Simulation summary

Q: What does PET-OMat-S (machine-learned potential) give for Hf$_{2}$InN (hafnium indium nitride) [R$\bar{3}$m, No. 166]?
A: The c$_{44}$ is 64.16 GPa, the polycrystalline Poisson's ratio ν (Hill average) is 0.283, the aggregate compressional wave velocity V$_{P}$ is 4.412 km/s, the transverse elastic wave velocity in the polycrystal is 2.428 km/s and the elastic Debye temperature θ$_{D}$ is 313.5 K.

Q: What does SevenNet-0 (machine-learned potential) give for intermetallic Mn$_{3}$PtNi$_{4}$ [I4/mmm, No. 139] (remark: doubtful: it relaxed to a cell whose proportions differ from the given one's by over 8%)?
A: The c$_{44}$ is 61.06 GPa, the polycrystalline Poisson's ratio ν (Hill average) is 0.357, the aggregate compressional wave velocity V$_{P}$ is 4.762 km/s, the transverse elastic wave velocity in the polycrystal is 2.245 km/s and the elastic Debye temperature θ$_{D}$ is 322.7 K.

Task: estimate the MACE-MPA-0 (machine-learned potential) result for Ag2PbMo2O8 [R-3m].
Answer: c$_{44}$ 8.89 GPa, polycrystalline Poisson's ratio ν (Hill average) 0.402, aggregate compressional wave velocity V$_{P}$ 3.634 km/s, transverse elastic wave velocity in the polycrystal 1.471 km/s and elastic Debye temperature θ$_{D}$ 195.6 K

Task: estimate the DFT (r2SCAN) result for intermetallic IrNi [Pm$\bar{3}$m, No. 221].
Answer: c$_{44}$ 224.9 GPa and polycrystalline Poisson's ratio ν (Hill average) 0.385

Q: What does MEAM (force field) give for intermetallic CrNi$_{8}$ [I4/mmm, No. 139]?
A: The c$_{44}$ is 123.5 GPa, the polycrystalline Poisson's ratio ν (Hill average) is 0.300, the aggregate compressional wave velocity V$_{P}$ is 5.862 km/s, the transverse elastic wave velocity in the polycrystal is 3.132 km/s and the elastic Debye temperature θ$_{D}$ is 468.2 K.

Task: estimate the MACE-MPA-0 (machine-learned potential) result for SnGe$_{2}$SiSe$_{8}$ [P$\bar{4}$, No. 81].
Answer: c$_{44}$ 15.24 GPa, polycrystalline Poisson's ratio ν (Hill average) 0.238, aggregate compressional wave velocity V$_{P}$ 2.656 km/s, transverse elastic wave velocity in the polycrystal 1.556 km/s and elastic Debye temperature θ$_{D}$ 165.9 K

Task: estimate the PET-OMAD-S (machine-learned potential) result for ordered ScTe$_{0.5}$Se$_{0.5}$ [P4/mmm, No. 123].
Answer: c$_{44}$ 19.37 GPa, polycrystalline Poisson's ratio ν (Hill average) 0.297, aggregate compressional wave velocity V$_{P}$ 4.834 km/s, transverse elastic wave velocity in the polycrystal 2.597 km/s and elastic Debye temperature θ$_{D}$ 307.5 K

Q: What does MACE-MPA-0 (machine-learned potential) give for intermetallic MoMnCu$_{6}$ [P$\bar{6}$m2, No. 187] (remark: not the ground state)?
A: The c$_{44}$ is 43.46 GPa, the polycrystalline Poisson's ratio ν (Hill average) is 0.364, the aggregate compressional wave velocity V$_{P}$ is 4.818 km/s, the transverse elastic wave velocity in the polycrystal is 2.227 km/s and the elastic Debye temperature θ$_{D}$ is 318.4 K.

Q: What does SevenNet-l3i5 (machine-learned potential) give for LaGeNbO$_{6}$ [P$\bar{3}$1c, No. 163]?
A: The c$_{44}$ is 50.02 GPa, the polycrystalline Poisson's ratio ν (Hill average) is 0.331, the aggregate compressional wave velocity V$_{P}$ is 6.136 km/s, the transverse elastic wave velocity in the polycrystal is 3.088 km/s and the elastic Debye temperature θ$_{D}$ is 431.8 K.

Q: What does SevenNet-0 (machine-learned potential) give for intermetallic CuFe$_{3}$Ni$_{3}$ [R3m, No. 160]?
A: The c$_{44}$ is 31.62 GPa, the polycrystalline Poisson's ratio ν (Hill average) is 0.376, the aggregate compressional wave velocity V$_{P}$ is 4.814 km/s, the transverse elastic wave velocity in the polycrystal is 2.145 km/s and the elastic Debye temperature θ$_{D}$ is 324.6 K.

Q: What does SevenNet-l3i5 (machine-learned potential) give for Be$_{2}$KBO$_{3}$Cl$_{2}$ [R32, No. 155]?
A: The c$_{44}$ is 15.25 GPa, the polycrystalline Poisson's ratio ν (Hill average) is 0.239, the aggregate compressional wave velocity V$_{P}$ is 6.553 km/s, the transverse elastic wave velocity in the polycrystal is 3.836 km/s and the elastic Debye temperature θ$_{D}$ is 493.7 K.

Task: estimate the PET-OMat-S (machine-learned potential) result for intermetallic Lu$_{4}$FeCd$_{3}$ [P4/mmm, No. 123] (remark: doubtful: it relaxed to a cell whose proportions differ from the given one's by over 8%).
Answer: c$_{44}$ 29.48 GPa, polycrystalline Poisson's ratio ν (Hill average) 0.307, aggregate compressional wave velocity V$_{P}$ 3.054 km/s, transverse elastic wave velocity in the polycrystal 1.611 km/s and elastic Debye temperature θ$_{D}$ 188.7 K

Task: estimate the SevenNet-0 (machine-learned potential) result for NaLi2IrH6 [P-3m1].
Answer: c$_{44}$ 2.60 GPa and polycrystalline Poisson's ratio ν (Hill average) 0.261

Q: What does DFT (PBEsol) give for intermetallic NbMn$_{4}$Co [F$\bar{4}$3m, No. 216]?
A: The c$_{44}$ is 119.2 GPa, the maximum local spin moment is 0.540 μ_B, the polycrystalline Poisson's ratio ν (Hill average) is 0.312, the aggregate compressional wave velocity V$_{P}$ is 6.814 km/s, the transverse elastic wave velocity in the polycrystal is 3.562 km/s and the elastic Debye temperature θ$_{D}$ is 523.4 K.

Task: estimate the PET-OMat-S (machine-learned potential) result for Cd2Zn4SeTe5 [P3m1].
Answer: c$_{44}$ 15.49 GPa, polycrystalline Poisson's ratio ν (Hill average) 0.306, aggregate compressional wave velocity V$_{P}$ 3.404 km/s, transverse elastic wave velocity in the polycrystal 1.799 km/s and elastic Debye temperature θ$_{D}$ 191.1 K

Task: estimate the MACE-MPA-0 (machine-learned potential) result for MnWB (manganese tungsten boride) [P4/mbm, No. 127] (on the lattice of MoWB).
Answer: c$_{44}$ 100.3 GPa, polycrystalline Poisson's ratio ν (Hill average) 0.193, aggregate compressional wave velocity V$_{P}$ 4.736 km/s, transverse elastic wave velocity in the polycrystal 2.922 km/s and elastic Debye temperature θ$_{D}$ 416.8 K